- Mn6RuPtN2 in P4/mmm, +1% biaxial strain in the (110) plane: PBE (remark: doubtful) calculated band-gap energy 0.00 eV
- K4Ag2AsBi in Amm2: HSE06@PBE calculated band-gap energy 1.62 eV
- pyrochlore lutetium titanate, biaxially strained by -3% in the (001) plane, cell otherwise fixed: HSE06 calculated band-gap energy 4.00 eV
- W3MoO12 in I4mm, +0.5% (001) biaxial strain: HSE06@PBE calculated band-gap energy 1.98 eV